Computed values

Q: What does r2SCAN give for ZnTe (space group F-43m) doped with P to 1.1×10²¹ cm⁻³ (6.25% substitution of Te) (periodic array of neutral dopants, at the undoped r2SCAN+rVV10 lattice) (remark: not checked against measurements)?
A: The mean linear lattice strain if the cell were freed is -0.773 %, the linear lattice strain per dopant density is -6.96 Å³ and the calculated change in the band gap from the dopants' lattice strain alone is 0.119 eV.

Task: estimate the RPBE//rev-vdW-DF2 result for the surface reaction CH2N_ads → CH2_ads + N_ads on RuAl(110), Al/Ru termination (remark: not checked against measurements).
Answer: reaction energy (each species adsorbed separately) 0.01 eV

Task: estimate the r²SCAN+rVV10//rev-vdW-DF2 result for SiH3 adsorbed on Rh(211) precovered with 5.6 Cl per nm² (1.07 nm² cell) (remark: the same calculation in rev-vdW-DF2 missed its lab check on clean surfaces; an adsorbed state may be short-lived; a bond is so stretched that an adsorbate may be little more than its pieces; the slab's lower magnetic state isn't used).
Answer: change in adsorption energy from the clean surface (positive if weaker) 0.27 eV

Q: What does PBEsol on HSE06 geometries give for a pair made of a substitutional S dopant and a substitutional S dopant in C in Fd-3m (charge -1, spin 1/2, about Cs symmetry, nucleus: C with 2 C at 1.48 Å and 2 S at 1.66 to 1.92 Å, 1.66 Å from the atom with the most spin, mean of 2 alike)?
A: The isotropic ¹³C hyperfine coupling a is 14.4 MHz, the axial ¹³C hyperfine coupling b (A∥ = a + 2b) is 10.0 MHz and the net spin on the atom (in its Voronoi cell) is 0.092 electrons.